{"formula": "a Si dangling bond (backed by three C) near the interface of SiO2 on the polar faces of 4H-SiC", "case": "0.8 Å into the 4H-SiC from interface 1, the Si face, (0001), of 4H-SiC against SiO2, total charge -1, reaction: Si-H + H in a bond of the channel → bare Si + H2", "xc": "HSE06", "remark": "one path at one site in one model; the bonds that change differ from those named; an end point may not be fully relaxed; more than one step, with one saddle converged; this method missed its lab check", "energy of the transition state relative to the neutral dangling bond alone, H2 in the gas and an electron at the conduction edge of 4H-SiC [eV]": 1.08}